Crystal	Space group	System	Method	Remark	Result
anatase TiO2 co-doped with 2 Y substituting for Ti and 2 interstitial Li per 8 formula units	-	space group P-1, lowest-energy configuration sampled, fully relaxed at zero pressure	r²SCAN+rVV10	not checked against measurements; the anatase cell is partly reconstructed	CN_eff(Y) 6.7; greatest distance of any Y atom from its ideal site 0.65 Å; greatest distance of any O atom from its ideal site 1.01 Å; average distance from Li to its bonded neighbors 1.912 Å; d_min of Li bonds 1.872 Å; CN_eff(Li) 5
amorphous AlOF	-	reaction Al* + 3 F* + HNMe2(g) → Al vacancy + AlF2(NMe2)(g) + HF(g) at a top Al atom (originally bonded to 4 F and 2 O), in a rebuilt form of the surface, 1.39 nm² cell	r²SCAN+rVV10	this method missed its lab check on which materials etch; one site of one small amorphous model	total reaction energy per atom removed 6.48 eV
amorphous ZrO2	-	reaction Zr-O + H2 → Zr-H + H-O of one molecule with one Zr-O bond, at one 2.12 Å bond picked as typical, with the attacked Zr bonded to 7 O, and the leaving O to 3 Zr at angles of 107° and 108° to the bond	PBE0-D3(BJ) on r²SCAN+rVV10 geometries	the same calculation in r2SCAN+rVV10 missed its lab check on reaction energies; a learned potential made the glass; other bonds change too; the search is unsure in glasses with a metal; the attacked bond doesn't fully break	energy of the product minus that of the free molecule plus the empty glass 1.43 eV
cubic gallium(III) arsenide	F-43m	under [100] uniaxial compressive stress	r2SCAN	-	transverse strain along [010] at 24% compressive strain 10.1 %; transverse strain along [010] at 26% compressive strain 11.0 %; transverse strain along [010] at 28% compressive strain 12.0 %
gaseous Mg(OAc)2	-	name: bis(acetato)magnesium	ωB97M-V//ωB97X-D3(BJ)	-	cation relaxation energy (E_rearranged − E_neutral geometry) -1.03 eV
CH3OH* → CH2OH* + H* on EtCp-precovered Ru(0001) (1.9 EtCp/nm²)	-	1.59 nm² of surface per periodic cell	rev-vdW-DF2	-	transition-state C–H bond length for the bond being broken 1.47 Å; imaginary frequency of the transition state (magnitude, rigid slab) 958 cm-1; q_ads(TS), net Bader charge -0.21 e; ZPVE correction to the forward barrier height -0.15 eV
Mo/o-Hf0.5Zr0.5O2/Mo stack in short circuit ((001)-oriented Pca2_1 film, (110)-oriented metal)	-	8 cation planes thick, ordered alloy, bcc Mo strained to fit the film, abrupt single-domain model, polarization counted from cubic fluorite, with 1/6 O removed for each outermost cation at its top interface, at the top electrode	r²SCAN+rVV10	this method missed its lab check; includes any change in the interface's bonding	Φn(P away from electrode) − Φn(P toward electrode) 0.18 eV; n-type Schottky barrier shift for P away from the electrode relative to P toward it, rescaled to a thick ferroelectric layer 0.18 eV; λ_eff 0.015 Å
gas-phase ion-pair formation e⁻ + ZrH(NHMe)3 → Zr(NHMe)3⁺ + H⁻ + e⁻	-	-	PBE0-D3(BJ)//ωB97X-D3(BJ)	not checked against measurements	reaction threshold energy from thermochemistry at 0 K 7.78 eV
CHF2⁻ formation by electron attachment to gas-phase CHF2I with loss of a neutral iodine atom	-	-	ωB97M-V//ωB97X-D3(BJ)	not checked against measurements	reaction threshold energy from thermochemistry at 0 K 1.43 eV
a-In-Zn-O (cation ratio In:Zn = 5:1)	-	In atom (bonded to 5 O at 1.99 to 2.23 Å), no defects, quench #2	r2SCAN	such values missed their lab check, which had only other elements; a learned potential made the glass	¹¹⁵In nuclear quadrupole coupling constant (C_Q) -136 MHz; η (EFG) 0.22
gas-phase dissociative electron attachment e⁻ + Se(NMe2) → Se⁻ + NMe2	-	-	ωB97M-V//ωB97X-D3(BJ)	not checked against measurements	reaction threshold energy from thermochemistry at 0 K 0.47 eV
the reaction HMe-amd* → Me-amd* + H* on Si-terminated NiSi2(111)	-	HMe-amd: N,N'-dimethylacetamidine, Me-amd: N,N'-dimethylacetamidinate	harmonic transition-state theory on optB88-vdW//rev-vdW-DF2	the same calculation in rev-vdW-DF2 missed its lab check on barriers	base-10 logarithm of the forward reaction rate constant in s⁻¹ at 200 °C 6.9; base-10 logarithm of the forward reaction rate constant in s⁻¹ at 300 °C 8.0; base-10 logarithm of the forward reaction rate constant in s⁻¹ at 400 °C 8.7; lg(k_rev/s⁻¹) at 300 °C, site-normalised, unit coverages 4.3; log10 of the reactive sticking probability at 300 °C 0.0
isolated neutral He–Li diatomic system	-	lowest-lying state found, central collision (b = 0), energy in the centre-of-mass frame	scalar-relativistic Hartree-Fock	not checked against measurements	apsis of the collision at 1000 eV 0.0641 Å
wurtzite Ga0.75Sc0.25N alloyed with B at 4.17% of the cation sites	-	fully relaxed, single Ga34Sc12B2N48 SQS	r2SCAN	not checked against measurements	static dielectric constant perpendicular to c at fixed strain 10.70; static relative permittivity εr along c at constant strain 13.19
amorphous SiO2 with 4.1 OH/nm²	-	reaction C6H4N3* + H2 → benzotriazole + H* at a full inhibitor layer of benzotriazole (bound by benzotriazole + OH* → C6H4N3* + H2O; 2.1 per nm²), 1.45 nm² slab cell, gas phase at 10 Pa	transition-state theory on optB88-vdW//r²SCAN+rVV10	r2SCAN+rVV10 missed its lab check on layers' densities and losses; one patch of a glass that a learned potential made; the slab has a lower form	common logarithm of the net per-site reaction rate in s⁻¹ at 150 °C, competition from other reactions ignored -17.1; common logarithm of the net per-site reaction rate in s⁻¹ at 250 °C, competition from other reactions ignored -13.4; common logarithm of the net per-site reaction rate in s⁻¹ at 350 °C, competition from other reactions ignored -10.8; common logarithm of the net per-site reaction rate in s⁻¹ at 450 °C, competition from other reactions ignored -9.0
otherwise H-covered 4H-SiC(0001) with bilayer steps	-	reaction SiH2Cl* + H* → SiH2* + HCl(g) (elimination from an adsorbed fragment; the group's Cl leaves with the other site's H, and its Si atom bonds to that site) at an atom of a step's edge and a top atom bonded to it (C-SiH2Cl and Si-H), 2.62 nm² cell	RPBE//r²SCAN+rVV10	not checked against measurements; the initial surface has a lower form	overall reaction energy, products separated 2.05 eV; reaction energy with products still adsorbed 2.03 eV
an As dangling bond (backed by one Al, one Ga and one In) near the interface of Al2O3 on As-terminated In0.5Ga0.5As(001)	-	0.8 Å into the In0.5Ga0.5As from interface 2, the lower As-terminated (001) face of In0.5Ga0.5As against Al2O3	HSE06	one site in one model; a metastable level; the carrier is trapped on other atoms nearby; this method failed its lab check on Si and SiC	thermodynamic charge transition level ε(0/-1) referenced to the In0.5Ga0.5As valence band maximum 0.28 eV
clean RuAl(110) surface	-	Cl atom (bonded to P, and to Ru of the surface) of intact adsorbed PCl3, adsorbed at a surface density of 1.00 × 10¹⁴ per cm²	r²SCAN on r²SCAN+rVV10 geometries	at best metastable, as a reacted form is lower	net Bader charge of the chlorine atom in the ground state -0.46 e; atoms-in-molecules (AIM) charge on Cl with the core vacancy present and its charge counted 0.00 e; core-hole-induced increase in the adsorbate's Bader electron count (overestimates CT) 0.71
cubic scandium trialuminide	Pm-3m	Sc_Al–Al_i defect pair, lowest-energy structure identified	PBEsol + dilute-defect thermodynamics with r²SCAN vibrations	not checked against measurements	log₁₀ of the thermal-equilibrium defect concentration per lattice site at 400 °C at exact stoichiometry -28.0; log10 of the equilibrium defect concentration per lattice site at 400 °C with 0.2 at.% excess Al -34.9; log10 of the equilibrium defect concentration per lattice site at 400 °C with 0.2 at.% excess Sc -21.7
gaseous PtF3	-	name: platinum trifluoride	r²SCAN-D4//ωB97X-D3(BJ)	not checked against measurements	vertical ionisation energy (VIE) 11.36 eV; vertical electron affinity 3.14 eV; AEA 3.45 eV; anion VDE 3.73 eV
clean TiN(100) surface	-	reaction iPrOH → OiPr* + H* (by O-H scission, with the H going to the surface's N; iPrOH = isopropanol), cell footprint 1.16 nm²	r²SCAN+rVV10	-	net Bader charge of the reacting Ti atom at the TS 1.94 e; net Bader charge of the reacting N atom at the TS -1.78 e; net Bader charge of the reacting O atom at the TS -1.20 e; net Bader charge of the reacting H atom at the TS 0.52 e
beta-gallia	C2/m	Pt atom occupying a Ga lattice site, ground-state configuration in each charge state	HSE06	not checked against measurements	min eig(Pij), elastic dipole tensor, q = -1, EF − E_VBM = 0 (positive for expansion) 6.3 eV; elastic dipole tensor, middle principal component, q = -1, EF at VBM, positive if the defect expands the lattice 9.0 eV; highest elastic dipole principal value for the defect with charge -1, Fermi level at the top of the valence band (expansion positive) 17.7 eV
a-Ga-Zn-O (cation ratio Ga:Zn = 1:1)	-	O atom (bonded to 1 Ga and 3 Zn; 3.68 Å from the defect) at an O vacancy holding one H (charge -1; as H on metal; the missing O was bonded to 1 Ga and 3 Zn; nearest metals Ga at 1.5 Å, Zn at 1.7 Å, Zn at 1.8 Å, Zn at 2.0 Å and Ga at 3.3 Å)	LAK on r²SCAN geometries	such values missed their lab check; a learned potential made the glass; metals trap two of the electrons, and in HSE06 such forms are almost never as stable as charge +1	¹⁷O QCC (C_Q) 1.71 MHz
a-In-Zn-O (cation ratio In:Zn = 1:5)	-	O atom (of a hydroxyl; neighbours Zn at 2.00 Å (which has 4 O), Zn at 2.07 Å (4 O), In at 2.22 Å (5 O); H at 0.983 Å; 0.98 Å from the defect) at an O vacancy holding two H (charge +2; as one H on metal and a hydroxyl; the missing O was bonded to 1 In and 3 Zn; nearest metals Zn at 1.9 Å, Zn at 2.2 Å, In at 2.3 Å, Zn at 2.8 Å and Zn at 3.1 Å)	HSE06 ΔSCF on r²SCAN geometries	a learned potential made the glass; without the cell's charged background, about 0.2 eV higher per unit of positive charge	O 1s core-level binding energy shift relative to the O average in the defect-free film 2.15 eV